## a-InGaZnO4 (cooling rate 270 K/ps), Ga atom (bonded to 4 O; 3.83 Å from the defect) at an O vacancy holding two H (charge 0; as two H on metals; the missing O was bonded to 2 In and 1 Ga; nearest metals Ga at 1.8 Å, In at 2.3 Å, Zn at 2.8 Å, In at 2.9 Å and Zn at 3.5 Å)
r²SCAN results
remark: such values missed their lab check; a learned potential made the glass; includes a lasting rearrangement of the glass
quadrupole coupling C_Q of ⁷¹Ga: -18.1 MHz
field-gradient asymmetry η: 0.73

## SiOCH model surface of methylated a-SiO2 (2.8 Si-CH3/nm², 1.4 OH/nm²), reaction GeH4 → GeH3* + H* (with the H going to the surface's O, opening one of the surface's Si-O bonds), 1.45 nm² cell, gas at 10 Pa
transition-state theory on ωB97M-V//r2SCAN+rVV10 results
remark: r2SCAN+rVV10 missed its lab check on sticking probabilities; a lower path may exist; one patch of a glass that a learned potential made; the slab may have a lower form; with estimated vibrations
log10 of the net rate per site in s⁻¹, ignoring competing reactions (150 °C): -30.5
log10 of the net rate per site in s⁻¹, ignoring competing reactions (250 °C): -24.4
log10 of the net rate per site in s⁻¹, ignoring competing reactions (350 °C): -20.2
log10 of the net rate per site in s⁻¹, ignoring competing reactions (450 °C): -17.1